At the RPBE + dilute-defect thermodynamics level, a missing scandium atom in ScAl in Pm-3m (remark: the same calculation in r2SCAN missed its lab check on diffusion in compounds) shows an effective (Arrhenius) formation energy at 300 °C (stoichiometric crystal) of 0.63 eV, an effective (Arrhenius) formation energy at 300 °C (0.2 at.% excess Al) of 0.11 eV and an effective (Arrhenius) formation energy at 300 °C (0.2 at.% excess Sc) of 0.98 eV.
At the r²SCAN level, Mg at the Σ5 (210)[001] symmetric tilt grain boundary in fcc Ir (one solute atom per 0.83 nm²) (remark: this method missed its lab check) shows a segregation energy from a substitutional site in bulk Ir (negative if bound) (most stable site) of -0.52 eV.
At the RPBE on rescaled r²SCAN geometries level, a free-standing 1.17 nm thick (110) film of Ta in Im-3m (5 atomic layers) (remark: this method missed its lab check on elements' work functions) shows a work function of 4.61 eV.
At the r²SCAN level, LiTaO3 in R3c (LiNbO3-type structure, in compression along [10-10], other stresses relaxed) (remark: past the first instability in r2SCAN) shows a transverse strain (along [-12-10], at 18% compressive strain) of 2.3 %, a transverse strain (along [-12-10], at 20% compressive strain) of 2.5 %, a transverse strain (along [-12-10], at 21% compressive strain) of 2.5 % and a transverse strain (along [-12-10], at 21.5% compressive strain) of 2.4 %.
At the ωB97M(2)//PBE0-D3(BJ) level, the gas-phase reaction Al(NEtMe)3 → AlH(NEtMe)2 + MeN=CHMe (remark: not checked against measurements) shows a reaction enthalpy at 298 K of 142.2 kJ/mol.
At the rev-vdW-DF2 level, CHCHCHCCCHO* → CHCHCHCCCO* + H* on Ru(10-11) shows a C-H distance in the transition state (breaking bond) of 1.46 Å, a magnitude of the transition state's imaginary frequency (rigid slab) of 568 cm-1, a net Bader charge on the adsorbate in the transition state of -1.15 e and a zero-point correction to the forward barrier of -0.17 eV.
At the LAK on r²SCAN geometries level, an O atom (bonded to 2 In and 2 Zn at 1.96 to 2.20 Å) in amorphous In-Ga-Zn-O (In:Ga:Zn = 2:3:1) (defect-free, quenched sample 1) (remark: such values missed their lab check; a learned potential made the glass) shows a quadrupole coupling C_Q of ¹⁷O of -1.86 MHz.
At the PBEsol (partly with r²SCAN force constants) + T-matrix and Boltzmann transport level, a gold-on-silicon substitution in 4H-SiC in P63mc (4H polytype, hexagonal (h) Si site, charge -1, 2 unpaired electrons, no free-carrier scattering, 1e20 defects/cm³, averaged over directions) (remark: the same calculation in r2SCAN missed its lab check on dopants that give free carriers; the defect's scattering is probably a little low; leaves out scattering by the defect's spin or reorientation; from a small supercell, whose images affect the defect strongly; rough, as its distortion may be an artifact of one k-point; the force constants are rough; sensitive to a small gap between the defect's levels) shows a reduction of the lattice thermal conductivity at 300 K of 78 % and an added thermal resistivity at 300 K of 8.1 m K/kW.
According to r²SCAN-D4//PBE0-D3(BJ), the gas-phase reaction cyclo[CH(SiH3)CHCHCHCH] → CpH + SiH2 (remark: not checked against measurements) has a reaction enthalpy at 298 K of 263.8 kJ/mol.
At the optB88-vdW//rev-vdW-DF2 level, the reaction Sc(Me-amd)Cp2(g) + 5/2 [AlCl3]2(g) + 7 H2(g) → Al3Sc(s) + Al(Me-amd)Cl2(g) + AlCp(g) + CpH(g) + 13 HCl(g) (Me-amd: N,N'-dimethylacetamidinate) (remark: this method missed its lab check, putting depositions too far uphill) shows an electronic reaction energy of 18.71 eV, a reaction free energy with each gas at 1 bar (200 °C) of 14.56 eV, a reaction free energy with each gas at 1 bar (300 °C) of 13.70 eV and a reaction free energy with each gas at 1 bar (400 °C) of 12.87 eV.
At the r²SCAN with half a core hole level, an O atom (of a hydroxyl; neighbours Ga at 1.89 Å (which has 4 O), Zn at 2.00 Å (4 O), In at 2.48 Å (6 O); H at 1.017 Å; 1.02 Å from the defect) at interstitial H (charge +1; as a hydroxyl; nearest metals Zn at 2.4 Å, In at 2.6 Å, Ga at 2.6 Å, In at 2.8 Å and In at 2.9 Å) in amorphous InGaZnO4 cooled from the melt at 270 K/ps (1 eV broadening, energy scale calibrated to ZnO's measured peak) (remark: such values missed their lab check; a learned potential made the glass) shows an onset of the O K-edge absorption (where the cross-section reaches 0.25 Mb) of 534.02 eV, a centroid of the O K-edge absorption (over 528 to 548 eV) of 540.51 eV, a peak energy of the O K-edge absorption (1st of 2 peaks) of 537.3 eV and a peak energy of the O K-edge absorption (2nd of 2 peaks) of 541.6 eV.
According to harmonic transition-state theory on optB88-vdW//rev-vdW-DF2, the conversion of adsorbed Mo(CO)6 and adsorbed oxygen into adsorbed Mo(CO)5 and adsorbed CO2 on Mo(111) (remark: the same calculation in rev-vdW-DF2 missed its lab check on barriers; a lower minimum lies just before the saddle) has a log10 of the forward rate constant in s⁻¹ (200 °C, per site at unit coverages) of -0.5, a log10 of the forward rate constant in s⁻¹ (300 °C, per site at unit coverages) of 2.0 and a log10 of the forward rate constant in s⁻¹ (400 °C, per site at unit coverages) of 3.8.